{"compound": "clean (111) surface of platinum", "system": "one impact of a neutral 4 eV Xe atom, incident at 45° from the normal, on a line that passes 1.30 Å from Pt at the top and 0.93 Å from Pt at the top, slab at 0 K", "method": "r2SCAN molecular dynamics", "remark": "not checked against measurements; one trajectory, not a mean", "kinetic energy of the reflected Xe [eV]": 2.15, "share of its energy that the reflected Xe keeps [%]": 53.7, "exit angle of the reflected Xe (from the normal) [degrees]": 53, "scattering angle of the reflected Xe (from its incident direction) [degrees]": 83}